We ran PET-OMAD-S (machine-learned potential) on Al2As7Ga6Sb (space group Cm) and found that its Hill shear modulus is 35.24 GPa, its modulus of elasticity (Hill average) is 88.83 GPa, its Hill-averaged Poisson ratio is 0.260, its empirical Vickers hardness estimate is 5.321 GPa, its polycrystalline longitudinal sound velocity is 4.687 km/s and its polycrystalline transverse sound velocity is 2.668 km/s.
When the (100) surface of Ag8Sb (space group I4/mmm) (17.4 Å thick film) is calculated with DFT-HSE06, the calculated electronic band gap is 0.00 eV.
When CaSe8Y6 (space group Fm-3m) is calculated with DFT (LDA) (remark: doubtful), the density of electronic states g(E) within roughly 0.4 eV on either side of the Fermi level is 0.415 states/eV per atom.
We ran MACE-MPA-0 (machine-learned potential) on AlCuNi (space group I4mm) and found that its lowest zone-centre optic mode frequency (negative when imaginary) is 187.3 cm-1.
When BaSrNb4O12 (space group P2/m) is calculated with SevenNet-0 (machine-learned potential) (remark: doubtful: the cell and its end members may not have kept one structure), the enthalpy of mixing ΔH_mix from the Pbam end members BaNb2O6 and SrNb2O6 is 3.558 meV/atom.
We ran DFT-r2SCAN on W2Pd3Pt3 (space group C222) and found that its density of electronic states g(E) within roughly 0.4 eV on either side of the Fermi level is 0.566 states/eV per atom and its enthalpy of mixing ΔH_mix from the I4/mmm end members WPd3 and WPt3 is -26.82 meV/atom.
When InPSr (space group P4/nmm) is calculated with TM, the density of electronic states g(E) within roughly 0.2 eV on either side of the Fermi level is 0.239 states/eV per atom.
When AsCu3Se4 (space group P-43m) is calculated with DFT-HSE06, the Hill-averaged Poisson ratio is 0.323.